Calculated properties

Crystal; Space group; Functional; Enthalpy of formation [eV atom⁻¹]
Sr2MgZn; P4/mmm; r2SCAN; -0.1
RaMnPoO6; P312; r2SCAN; -1.8
C4H3N3; Pc; r2SCAN+rVV10; 0.1
Rh4AuGa3; P4/mmm; r2SCAN; -0.5